{"formula": "trigonal GaHfSbO6", "sg": "#163", "xc": "r2SCAN+rVV10", "mass per unit volume [g/cm3]": 7.70, "ΔE vs. competing phases [meV per atom]": 41, "cohesive energy [eV/atom]": 5.78}
{"formula": "orthorhombic Y2ZrGeSe6", "sg": "#43", "case": "no spin", "xc": "r2SCAN+rVV10", "mass per unit volume [g/cm3]": 5.05, "cohesive energy [eV/atom]": 5.05}
{"formula": "monoclinic Fe3Ni3Sb4", "sg": "#12", "xc": "r2SCAN+rVV10", "mass per unit volume [g/cm3]": 8.35, "ΔE vs. competing phases [meV per atom]": 21, "cohesive energy [eV/atom]": 4.22, "electronic density of states at the Fermi level N(EF) [per eV per atom]": 0.42}
{"formula": "Al2Si", "sg": "Imma", "xc": "r2SCAN", "mass per unit volume [g/cm3]": 2.61, "ΔE vs. competing phases [meV per atom]": 27, "cohesive energy [eV/atom]": 3.92, "electronic density of states at the Fermi level N(EF) [per eV per atom]": 0.25}
{"formula": "orthorhombic Ba2CaMnSe4", "sg": "#62", "xc": "r2SCAN", "mass per unit volume [g/cm3]": 4.78, "ΔE vs. competing phases [meV per atom]": 49, "cohesive energy [eV/atom]": 4.42}
{"formula": "monoclinic SnMoO3", "sg": "#14", "xc": "r2SCAN+rVV10", "mass per unit volume [g/cm3]": 6.14, "ΔE vs. competing phases [meV per atom]": 28, "cohesive energy [eV/atom]": 5.45, "electronic density of states at the Fermi level N(EF) [per eV per atom]": 0.08}
{"formula": "monoclinic Nb2SeS2", "sg": "#11", "xc": "r2SCAN+rVV10", "mass per unit volume [g/cm3]": 5.76, "ΔE vs. competing phases [meV per atom]": 44, "cohesive energy [eV/atom]": 5.69, "electronic density of states at the Fermi level N(EF) [per eV per atom]": 0.38}
{"formula": "Al3Si4Sb3", "sg": "P1", "case": "no spin", "xc": "r2SCAN+rVV10", "mass per unit volume [g/cm3]": 3.59, "cohesive energy [eV/atom]": 3.96}
{"formula": "Sr4ZnO5", "sg": "Pca21", "xc": "r2SCAN", "mass per unit volume [g/cm3]": 5.08, "ΔE vs. competing phases [meV per atom]": 26, "cohesive energy [eV/atom]": 4.97}
{"formula": "monoclinic ReMnGe2", "sg": "#4", "xc": "r2SCAN", "mass per unit volume [g/cm3]": 11.02, "ΔE vs. competing phases [meV per atom]": 67, "cohesive energy [eV/atom]": 4.64, "electronic density of states at the Fermi level N(EF) [per eV per atom]": 0.18}
{"formula": "hexagonal magnesium fluoride", "sg": "#189", "xc": "r2SCAN", "mass per unit volume [g/cm3]": 3.73, "ΔE vs. competing phases [meV per atom]": 250, "cohesive energy [eV/atom]": 4.74, "lab value": "MgF2 (P42/mnm): density = 3.18 g/cm³ (Irtran-1), cohesive energy = 5.08 eV per atom"}
{"formula": "orthorhombic CsFeMoO5", "sg": "#36", "xc": "r2SCAN", "mass per unit volume [g/cm3]": 3.37, "cohesive energy [eV/atom]": 5.17}
{"formula": "monoclinic tungsten dioxide", "sg": "#14", "xc": "r2SCAN+U", "mass per unit volume [g/cm3]": 10.58, "lab value": "density = 10.8 g/cm³"}
{"formula": "YRuO4", "sg": "P21/c", "xc": "r2SCAN", "mass per unit volume [g/cm3]": 5.88, "ΔE vs. competing phases [meV per atom]": -33, "cohesive energy [eV/atom]": 5.93}
{"formula": "orthorhombic TiTa4B6", "sg": "#65", "xc": "r2SCAN", "mass per unit volume [g/cm3]": 12.02, "ΔE vs. competing phases [meV per atom]": 12, "cohesive energy [eV/atom]": 7.63, "electronic density of states at the Fermi level N(EF) [per eV per atom]": 0.18}
{"formula": "tetragonal BaMgSbF", "sg": "#129", "xc": "r2SCAN", "mass per unit volume [g/cm3]": 4.81, "ΔE vs. competing phases [meV per atom]": -29, "cohesive energy [eV/atom]": 4.00}
{"formula": "monoclinic LaHfSbO5", "sg": "#10", "xc": "r2SCAN+rVV10", "mass per unit volume [g/cm3]": 7.14, "ΔE vs. competing phases [meV per atom]": 79, "cohesive energy [eV/atom]": 6.56}
{"formula": "trigonal Sc3InSe6", "sg": "#156", "xc": "r2SCAN+rVV10", "mass per unit volume [g/cm3]": 4.69, "ΔE vs. competing phases [meV per atom]": 60, "cohesive energy [eV/atom]": 4.74}
{"formula": "hexagonal Mo2N3", "sg": "#189", "xc": "r2SCAN", "mass per unit volume [g/cm3]": 7.04, "cohesive energy [eV/atom]": 5.59, "electronic density of states at the Fermi level N(EF) [per eV per atom]": 0.156}
{"formula": "LaTaON2", "sg": "I212121", "xc": "r2SCAN+rVV10", "mass per unit volume [g/cm3]": 9.18, "ΔE vs. competing phases [meV per atom]": 24, "cohesive energy [eV/atom]": 7.30}
{"formula": "hexagonal CoMnSe3", "sg": "#182", "xc": "r2SCAN+rVV10", "mass per unit volume [g/cm3]": 6.17, "ΔE vs. competing phases [meV per atom]": 135, "cohesive energy [eV/atom]": 3.77, "electronic density of states at the Fermi level N(EF) [per eV per atom]": 0.36}
{"formula": "Lu6CdSnO12", "sg": "Pcca", "xc": "HSE06", "mass per unit volume [g/cm3]": 8.85, "ΔE vs. competing phases [meV per atom]": 17}
{"formula": "BaSnRuO5", "sg": "R3m", "xc": "r2SCAN", "mass per unit volume [g/cm3]": 7.13, "ΔE vs. competing phases [meV per atom]": 51, "cohesive energy [eV/atom]": 5.16, "electronic density of states at the Fermi level N(EF) [per eV per atom]": 0.11}
{"formula": "cubic FeO3", "sg": "#204", "xc": "r2SCAN", "mass per unit volume [g/cm3]": 4.39, "ΔE vs. competing phases [meV per atom]": 486, "cohesive energy [eV/atom]": 3.88}
{"formula": "Fe6H", "sg": "P4/mmm", "xc": "r2SCAN", "mass per unit volume [g/cm3]": 7.69, "ΔE vs. competing phases [meV per atom]": 24, "cohesive energy [eV/atom]": 4.31, "electronic density of states at the Fermi level N(EF) [per eV per atom]": 0.51}
{"formula": "hexagonal Os6PtB7", "sg": "#187", "xc": "r2SCAN", "mass per unit volume [g/cm3]": 16.01, "ΔE vs. competing phases [meV per atom]": 66, "cohesive energy [eV/atom]": 7.18, "electronic density of states at the Fermi level N(EF) [per eV per atom]": 0.24}
{"formula": "monoclinic U3N5", "sg": "#14", "xc": "r2SCAN", "mass per unit volume [g/cm3]": 11.42, "ΔE vs. competing phases [meV per atom]": 10, "cohesive energy [eV/atom]": 6.70, "electronic density of states at the Fermi level N(EF) [per eV per atom]": 0.32}
{"formula": "V5B2As", "sg": "I4/mcm", "xc": "PBEsol", "mass per unit volume [g/cm3]": 6.61, "ΔE vs. competing phases [meV per atom]": -44, "electronic density of states at the Fermi level N(EF) [per eV per atom]": 0.35}
{"formula": "rhombohedral SnGe2Si", "sg": "#166", "xc": "r2SCAN", "mass per unit volume [g/cm3]": 4.84, "ΔE vs. competing phases [meV per atom]": 80, "cohesive energy [eV/atom]": 3.84, "electronic density of states at the Fermi level N(EF) [per eV per atom]": 0.01}
{"formula": "rhombohedral FeScAlVN4", "sg": "#160", "xc": "r2SCAN", "mass per unit volume [g/cm3]": 4.74, "ΔE vs. competing phases [meV per atom]": 162, "cohesive energy [eV/atom]": 5.68, "electronic density of states at the Fermi level N(EF) [per eV per atom]": 0.17}
{"formula": "tetragonal cupric oxide", "sg": "#142", "xc": "r2SCAN+U", "mass per unit volume [g/cm3]": 6.79, "lab value": "CuO (monoclinic, C2/c): density = 6.45 g/cm³ (293 K)"}
{"formula": "TiMoGe2", "sg": "C2/c", "case": "no spin", "xc": "r2SCAN", "mass per unit volume [g/cm3]": 7.42, "cohesive energy [eV/atom]": 4.92, "electronic density of states at the Fermi level N(EF) [per eV per atom]": 0.547}